HSE06 run on wurtzite InSb in P63mc, Pd substituting for In, 25% Pd finished: theoretical energy gap between occupied and unoccupied states = 0.000 eV